First-principles data

kröhnkite-type Na<sub>2</sub>Cd(SeO<sub>4</sub>)<sub>2</sub>·2H<sub>2</sub>O / r2SCAN meta-GGA / field gradient Vzz (Na) -0.92 ×10²¹ V/m² / field gradient's asymmetry (Na) 0.46 / quadrupole coupling size (Na) 2.31 MHz / highest NQR line (Na) 1.19 MHz / field gradient Vzz (Cd) 4.21 ×10²¹ V/m² / field gradient's asymmetry (Cd) 0.77
InLi<sub>3</sub>O<sub>6</sub>Rh<sub>2</sub> in C2/m / HSE06 hybrid DFT / theoretical least direct gap 3.66 eV / theoretical band gap with spin-orbit coupling 3.59 eV
Sr2MgAg3 in Fmmm / r2SCAN meta-GGA / interband ε2 (3 eV) 3.2 / interband ε2 (5 eV) 2.8
cubic Laves phase Ir<sub>2</sub>Lu / r2SCAN meta-GGA / unscreened plasma energy of free electrons 2.85 eV / lowest plasmon 15.72 eV / plasmonic quality −ε1/ε2 at 633 nm 0.05 / sunlight absorbed by an opaque piece 34 % / daylight through a 10 nm film 12 % / mean interband ε2 from 800 to 2500 nm 62